Calculations on the reaction Co(acac)3* + O* → Co(acac)2* + CH3C(O)2CHC(CH3)O* on Co(0001) (acac: acetylacetonate) with rev-vdW-DF2 (remark: the barrier may be far too high, as the path may not begin at the reactant's lowest pose; DFT didn't follow the whole path) yield a length of the breaking Co-O bond in the transition state of 2.14 Å, a length of the forming C-O bond in the transition state of 2.73 Å, a magnitude of the TS imaginary frequency with the slab atoms held fixed of 35 cm⁻¹, a q_Bader(ads) at the TS of -2.37 e and a zero-point vibrational energy correction to the forward reaction barrier of 0.01 eV.